DFT (PBEsol) predicts that Ba2SnBi2 intermetallic [Immm] has a min. optical phonon freq. at Γ (imag. as negative) of 36.58 cm⁻¹. HSE06 hybrid DFT gives the Sb(Te) defect (site 3 of 5) in a sheet of In2Ga4Te5Se (sublattice concentration 1/15) (remark: doubtful) a substitution energy of 1.71 eV. DFT (PBEsol) predicts that the (010) surface of Na5Cl4Br [C2/m] (4.0 Å film) has a surface energy per unit area of 0.29 J/m2. optB88-vdW predicts that the (110) surface of Nb3Au intermetallic [P4/mmm] (9.5 Å slab) (remark: doubtful: it includes the strain energy of another functional's geometry) has a surface energy per unit area of 2.14 J/m2. r2SCAN meta-GGA gives the v(Cd)^{0} defect in CdIn2S2Se2 [C2] (cell size N_atoms = 35) a calculated widest gap in the density of states around E_F of 1.211 eV and a calculated energy gap between occupied and unoccupied states of 0.084 eV. As measured, undoped CdIn2S2Se2 (phase not stated) has a band gap of 1.95 eV (298 K). HSE12 predicts that a neutral In interstitial in La2IrIn8 [P4/mmm] (33-atom cell) has a mean density of states in a window of roughly ±0.4 eV centred on E_F of 0.288 states/eV per atom. r2SCAN+rVV10 gives the Fe(Zn) defect (site 2 of 2) in HZn2BO4 [P21] (sublattice concentration 1/8) (remark: doubtful: it relaxed to a cell whose proportions differ from the given one's by over 8%) a total magnetization of the cell of 4 Bohr magnetons and a maximum site-projected spin moment of 3.393 Bohr magnetons. PET-OMAD-S+D3(BJ) (machine-learned potential) gives Sc2AsPS8 [P1] a V/N of 20.2 Å³/atom.